When the (100) surface of LaNi2Ge2 (I4/mmm) (6.2 Å film) is calculated with DFT (PBEsol), the work function is 3.84 eV.